[DFT-r2SCAN] magnesium titanium trioxide (space group R3c, rhombohedral), constrained to the MgSnO3 lattice: calculated band gap = 3.77 eV [lab value: unstrained MgTiO3 (geikielite, R-3): band gap 3.7 eV]
[PBEsol+DMFT] thallium cobalt trichloride (space group P63/mmc, hexagonal), under biaxial strain of -2.4% in the (10-10) plane, other dimensions fixed: calculated band gap = 3.45 eV
[vdW-DF3-opt2] D019 WIr3 (space group P63/mmc, hexagonal): calculated band gap = 0.00 eV
[DFT-HSE06] InBiO4 (space group Cmcm): calculated band gap = 1.62 eV